Simulation summary

the reaction NH3* + F* → NH2* + HF* on Rh(111) precovered with 11.9 F per nm², 1.01 nm² cell by r²SCAN+rVV10//rev-vdW-DF2 (remark: not checked against measurements; an adsorbed state may be short-lived; the layer rearranges into a higher form than its reference, and a lower one may exist; the slab's lower magnetic state isn't used) → energy change of the surface reaction, each species adsorbed on its own -0.17 eV